{"formula": "half-Heusler TiPtGe", "sg": "F-43m", "case": "shear strain of +2.4% between the [001] and [110] directions", "xc": "PBEsol+DMFT", "maximum dynamically screened moment of a d shell in the paramagnetic state [μ_B]": 0.000, "instantaneous d-shell moment (maximum over sites) [μ_B]": 1.573}
{"formula": "MgHf2Ni9", "sg": "P4/mmm", "case": "under biaxial strain of +2.4% in the (001) plane", "xc": "PBEsol+DMFT", "maximum dynamically screened moment of a d shell in the paramagnetic state [μ_B]": 0.331, "instantaneous d-shell moment (maximum over sites) [μ_B]": 1.016, "mass enhancement m*/m": 1.678}
{"formula": "NaTiHfTe4", "sg": "Cm", "case": "fixed NaCrHfTe4 cell", "xc": "PBEsol+DMFT", "maximum dynamically screened moment of a d shell in the paramagnetic state [μ_B]": 0.615, "instantaneous d-shell moment (maximum over sites) [μ_B]": 1.611, "mass enhancement m*/m": 1.495}
{"formula": "Fe6Pt3PdNi2", "sg": "P4/mmm", "xc": "PBEsol+DMFT", "maximum dynamically screened moment of a d shell in the paramagnetic state [μ_B]": 2.575, "instantaneous d-shell moment (maximum over sites) [μ_B]": 2.797}
{"formula": "Cr3As2O8", "sg": "P-1", "case": "fixed Cu3As2O8 cell", "xc": "PBEsol+DMFT", "maximum dynamically screened moment of a d shell in the paramagnetic state [μ_B]": 3.902, "instantaneous d-shell moment (maximum over sites) [μ_B]": 3.954}
{"formula": "ScNbMnFe", "sg": "P4_2/mmc", "case": "under biaxial strain of +1.5% in the (001) plane", "xc": "PBEsol+DMFT", "maximum dynamically screened moment of a d shell in the paramagnetic state [μ_B]": 0.721, "instantaneous d-shell moment (maximum over sites) [μ_B]": 2.010, "mass enhancement m*/m": 1.606}
{"formula": "Gd2MoO2", "sg": "I4/mmm", "case": "+1% uniaxial strain along [001]", "xc": "PBEsol+DMFT", "maximum dynamically screened moment of a d shell in the paramagnetic state [μ_B]": 4.072, "instantaneous d-shell moment (maximum over sites) [μ_B]": 4.186}
{"formula": "FeAg8", "sg": "I4/mmm", "xc": "PBEsol+DMFT", "maximum dynamically screened moment of a d shell in the paramagnetic state [μ_B]": 2.786, "instantaneous d-shell moment (maximum over sites) [μ_B]": 2.854}